Simulation summary

monolayer MoSi2N4 stacked on monolayer WSTe by r²SCAN+rVV10 with HSE06 band edges (remark: this method failed a lab check: barrier for holes) -> VBO (bottom layer − the top layer) 1.42 eV
monolayer W0.5Mo0.5S2 stacked on monolayer MoSTe by r²SCAN+rVV10 with HSE06 band edges (remark: this method failed a lab check: barrier for holes) -> VBO (bottom layer − the top layer) 1.25 eV